Calculated properties

compound & space group & method & remark & energy of mixing from HfTi3Si4 and ZrTi3Si4 in the Pmmm structure [meV/atom] \\
\hline
HfSi8Ti6Zr & Cmmm & PET-OMat-S (machine-learned potential) & doubtful: the cell and its end members may not have kept one structure & 0.275 \\